| formula | symmetry | system | method | remark | result |
|---|---|---|---|---|---|
| wurtzite-stannite copper zinc tin sulfide | - | Se atom occupying a S lattice site (site 1 of 3), substitution level 1/16 | HSE06 | - | computed HOMO-LUMO gap 1.176 eV |
| InAl<sub>2</sub>As<sub>2</sub>Sb | P3m1 | - | LDA | - | computed HOMO-LUMO gap 0.000 eV |
| CoCNO<sub>2</sub>H<sub>5</sub>Cl<sub>2</sub> | C2/c | neutral Cl vacancy, 48-atom supercell | r²SCANh | - | computed HOMO-LUMO gap 0.619 eV; net μ<sub>spin</sub> per cell 11 μB; maximum local spin moment 2.681 μB |
| Ga2SeS | - | neutral S-on-Ga antisite (next to 1 Ga, 2 S and 1 Se) in a sheet, 32-atom cell | HISS | - | computed HOMO-LUMO gap 1.719 eV; net μ<sub>spin</sub> per cell 1 μB; maximum local spin moment 0.479 μB |
| Ga<sub>4</sub>VO<sub>8</sub> | C2/m | Si atom occupying a Ga lattice site (4-fold site), substitution level 1/8 | r²SCAN50 | - | computed HOMO-LUMO gap 5.674 eV; net μ<sub>spin</sub> per cell 3 μB; maximum local spin moment 1.645 μB |
| BWO | P4<sub>2</sub>/mnm | N atom occupying an O lattice site (2-fold site), substitution level 1/24 | HSE06 | - | computed HOMO-LUMO gap 0.000 eV |
| Ca<sub>2</sub>MnSbO<sub>6</sub> | P2<sub>1</sub>/m | Fe atom occupying a Mn lattice site, substitution level 1/4 | PBEsol | not the ground state; doubtful: the moment doesn't fit the electron count, so bands are partly filled on this k-mesh | computed HOMO-LUMO gap 0.000 eV; computed maximum bandgap in the neighbourhood of the Fermi energy 0.221 eV |
| In<sub>2</sub>GaBAs<sub>4</sub> | Pmm2 | neutral As-on-In antisite, 32-atom supercell | HSE06 | - | computed HOMO-LUMO gap 0.000 eV |
| stannite Cu<sub>2</sub>HgSnS<sub>4</sub> | - | Pb atom occupying a Cu lattice site, substitution level 1/8 | r2SCAN | - | computed HOMO-LUMO gap 0.000 eV |
| TlGeVCl6 | P312 | neutral Cl vacancy, 27-atom cell | PBEsol | - | computed HOMO-LUMO gap 0.000 eV |
| Hg2SnGeAs4 | I-4 | neutral Ge vacancy, 32-atom cell | r2SCAN | - | computed HOMO-LUMO gap 0.000 eV |
| In3Ga4PAs6 | Cm | Ge substituting for As (site 5 of 6), 16.7% Ge | PBEsol | - | computed HOMO-LUMO gap 0.000 eV |
| palmierite-type Ba<sub>3</sub>Nb<sub>2</sub>O<sub>8</sub> | - | Rh atom occupying a Nb lattice site, substitution level 1/4 | HSE06 | - | computed HOMO-LUMO gap 2.599 eV |
| Sr<sub>3</sub>HfFe<sub>2</sub>O<sub>9</sub> | P-3m1 | - | r²SCAN+rVV10 | - | computed HOMO-LUMO gap 0.000 eV |
| TiAl2Cl8 | C2/c | - | HSE06+D3(BJ) | - | computed HOMO-LUMO gap 2.937 eV; maximum local spin moment 1.646 μB |
| CdSn<sub>3</sub>Se<sub>4</sub> | R-3m | neutral Se-on-Sn antisite (site 2 of 2), 32-atom supercell | LDA | - | computed HOMO-LUMO gap 0.051 eV |
| RbSb<sub>2</sub>Se<sub>4</sub> | P-1 | As atom occupying a Se lattice site (site 3 of 4), substitution level 1/24 | rev-vdW-DF2 | - | computed HOMO-LUMO gap 0.000 eV |
| Ti4AlN3 | P63/mmc | - | MS0 | - | computed HOMO-LUMO gap 0.000 eV |
| Si3Ge2Sn | Cm | Mg substituting for Sn (next to 4 Ge), 1 in 6 | HSE06 | - | computed HOMO-LUMO gap 0.000 eV |
| t-hafnia | - | W atom occupying a Hf lattice site, substitution level 1/16 | r2SCAN | - | computed HOMO-LUMO gap 1.996 eV |
| CaPb2SnTe4 | P2/m | - | r²SCAN+SOC | - | computed HOMO-LUMO gap 0.139 eV |
| La<sub>2</sub>Cd<sub>2</sub>PSbO<sub>2</sub> | P4mm | Sn atom occupying a Sb lattice site, substitution level 1/4 | r²SCANh | - | computed HOMO-LUMO gap 0.000 eV; maximum local spin moment 0.246 μB |
| GeS2 | I-42d | Re substituting for Ge, 1 in 10 | HSE06 | - | computed HOMO-LUMO gap 1.597 eV; net μ<sub>spin</sub> per cell 1 μB; maximum local spin moment 0.692 μB |
| In4As3Sb | P1 | Se substituting for Sb, 1 in 4 | LDA | - | computed HOMO-LUMO gap 0.000 eV |